We ran r²SCAN+rVV10 on the reaction NH3(g) + Cl* → NH2* + HCl(g) (exchange with a surface group; the molecule's H atom bonds to the surface group's Cl atom, and the rest of the molecule stays on the surface) at a surface Ga atom on otherwise clean GaN(10-10) (a neighbouring N bears H, 1.32 nm² cell) and found that its QTAIM (Bader) charge of the reacting Ga atom at the transition state is 1.63 e, its QTAIM (Bader) charge of the reacting Cl atom at the transition state is -0.38 e, its QTAIM (Bader) charge of the reacting N atom at the transition state is -1.25 e and its QTAIM (Bader) charge of the reacting H atom at the transition state is 0.35 e.